First-principles data

amorphous InGaZnO4 (cooled at 270 K/ps), O atom (bonded to 1 Ga and 3 Zn at 1.83 to 2.08 Å), defect-free, quenched sample 3 by r²SCAN (remark: such values missed their lab check; a learned potential made the glass) => oxygen-17 quadrupolar coupling C_Q -1.73 MHz, electric-field-gradient (EFG) asymmetry η 0.36